Calculated properties

With HSE06, we obtain for Bi vacancy in AgBi4F13 (space group I-4) a (2-/3-) level relative to the valence band maximum of 0.81 eV and a (2-/3-) level's depth below the conduction band minimum of 4.85 eV.